Compound; System; Functional; Remark; Height above the adsorbate-free surface's top heavy atom [Å]
bare (100) face of MgO; "F atom (bonded to C, and to Mg of the surface; F-C 1.52 Å, F-surface Mg 2.08 Å) of intact adsorbed hexafluorobutadiene, adsorbed at a surface density of 0.71 × 10¹⁴ per cm²"; r2SCAN+rVV10; at best metastable, as a reacted form is lower; 2.1
clean m-ZrO2(-111); "F atom (bonded to W; F-W 1.83 Å; one of 2 alike) of intact adsorbed WF6, adsorbed at a surface density of 0.75 × 10¹⁴ per cm²"; r2SCAN+rVV10; at best metastable, as a reacted form is lower; 1.9
bare Ir(111); "F atom (in F5W; bonded to W; F-W 1.83 Å; one of 2 alike) of the adsorbed product of the step WF6 → WF5* + F*, coverage 0.98 per nm²"; r2SCAN+rVV10; the product may have lower forms; 3.1